Computed values

| Crystal | Symmetry | Case | Method | Result |
|---|---|---|---|---|
| Mn3FeNi2 intermetallic | P4/mmm | +1.5% biaxial strain in the (110) plane | PBEsol | N(E) within ~0.2 eV of EF 0.936 states/eV per atom; spin polarization near the Fermi level 6.18 %; max. atomic spin moment ms 3.439 Bohr magnetons; energy difference ΔE with respect to the unstrained lattice 5.161 meV/atom; direction-averaged in-plane stress σip (positive for tension) 4.915 GPa |
| MoCo3 intermetallic | P63/mmc | on the lattice of MoRh3 | vdW-DF-C09 | N(E) within ~0.2 eV of EF 1.053 states/eV per atom; spin polarization near the Fermi level -8.29 %; max. atomic spin moment ms 0.549 Bohr magnetons |